Computed values

ZnYInGeN4 (C2) by TPSSh → median energy of optical excitations 6.637 eV
orthorhombic ordered Zn0.25Cd0.75S0.25Se0.5Te0.25 (Amm2) by PET-OMAD-S (machine-learned potential) → cell volume per atom 27 Å^3/atom
Ca3Mg3In8 (C2/m), neutral O interstitial, 28-atom cell by r²SCAN → density of electronic states g(E) within roughly 0.4 eV on either side of the Fermi level 0.299 states/eV per atom
rhombohedral SnTlFe2O6 (R3) by vdW-DF → density of electronic states g(E) within roughly 0.4 eV on either side of the Fermi level 0.453 states/eV per atom, spin polarisation near the Fermi level -13.32 %, largest on-site spin moment 3.726 μ_B